DFT results

| crystal | space group | system | method | remark | result |
|---|---|---|---|---|---|
| GaAlNP | P3m1 | (11-20) surface, 3.5 Å film | PBEsol+D3(BJ) | - | computed smallest direct gap 2.504 eV |
| trigonal Nb3CrAl2C2 (11-20) | P3m1, No. 156 | t_film = 6.1 Å | HSE | doubtful | work function 3.63 eV |
| monoclinic Ru3Pt2Ag (010) | Cm, No. 8 | t_film = 6.8 Å | GGA-PBEsol | - | surface energy 2.52 J/m2 |
| tetragonal HfTiZnGa | I-4m2, No. 119 | neutral titanium-on-gallium antisite defect (Ti_Ga), 32-atom host supercell | r2SCAN+D3(BJ)+SOC | - | density of states within about 0.4 eV of the Fermi level 0.790 states/eV per atom |
| WC-type tungsten mononitride | - | cadmium incorporated on the tungsten sublattice (Cd_W), 1 in every 18 substituted | HSE | - | substitution energy 0.19 eV |
| orthorhombic ScNiAl2 (001) | Cmcm, No. 63 | t_film = 10.0 Å | r²SCAN | - | density of states within about 0.2 eV of the Fermi level 0.561 states/eV per atom |
| hexagonal SrP | P-62m, No. 189 | silicon incorporated on the phosphorus sublattice (Si_P) (site 1 of 2), 1 in every 18 substituted | r²SCAN | - | net spin moment of the cell 1 μB; largest spin moment on one atom 0.165 μB |
| CdSnSiO5 | C2/c | Ga substituting for Si, 1 in 4 | AM05 | - | net spin moment of the cell 0.999 μB; largest spin moment on one atom 0.189 μB |